Simulation summary

HSE06 gives the (11-20) surface of Ga1 H1 P1 Rb1 (P3m1) (3.9 Å film) a vertical distance between the film's topmost and bottommost nuclei of 2.910 Å and a minimum interatomic distance of 1.613 Å.

HSE06 gives the (100) surface of Na5H4F (C2/m) (9.7 Å film) a vertical distance between the film's topmost and bottommost nuclei of 8.423 Å and a minimum interatomic distance of 2.098 Å.

HSE06 predicts that the (001) surface of caesium borohydride (F-43m) (14.4 Å film) has a vertical distance between the film's topmost and bottommost nuclei of 12.43 Å and a minimum interatomic distance of 1.227 Å.

r²SCAN predicts that the (100) surface of Tl2HSBr (P21/m) (6.0 Å film) has a vertical distance between the film's topmost and bottommost nuclei of 4.587 Å and a minimum interatomic distance of 1.346 Å.

r²SCAN gives the (11-20) surface of barium titanium hydride BaTiH4 (R-3m) (3.4 Å film) a vertical distance between the film's topmost and bottommost nuclei of 2.587 Å and a minimum interatomic distance of 1.905 Å.

PBEsol predicts that the (100) surface of CeCoGe (P4/nmm) (4.1 Å film) has a vertical distance between the film's topmost and bottommost nuclei of 2.136 Å.

PBEsol gives the (100) surface of In2Sn5 (Immm) (8.4 Å film) (remark: doubtful: the cell's symmetry or starting geometry may have kept it from a lower structure) a vertical distance between the film's topmost and bottommost nuclei of 6.968 Å.

HSE06 gives the (100) surface of Pb5Se2Te3 (Immm) (8.9 Å film) a vertical distance between the film's topmost and bottommost nuclei of 7.133 Å.